gaseous NbO(OH)(OiPr)2⁺, doublet, cation of: hydroxodiisopropoxooxoniobium by ωB97X-D3(BJ) -> Hirshfeld charge on the Nb atom 1.04 e, Hirshfeld charge on the lone O on the central Nb -0.37 e, Hirshfeld charge on the hydroxo ligand -0.12 e, least positive Hirshfeld charge on one isopropoxo ligand 0.00 e, most positive Hirshfeld charge on one isopropoxo ligand 0.45 e, Hirshfeld spin population on the Nb atom 0.00